compound & case & method & distance of the nitrogen atom from its nominal lattice position [Å] \\
\hline
bixbyite diindium trioxide & O-site N, electrically neutral, paramagnetic with 1 unpaired e⁻ & DFT-r2SCAN & 0.15 \\